Task: estimate the DFT (r2SCAN) result for Al2Ti6N (211) in I4/mmm.
Answer: surface formation energy 2.2 J m-2

Task: estimate the DFT (r2SCAN) result for Al12O17 in P63/mmc.
Answer: bulk modulus 169 GPa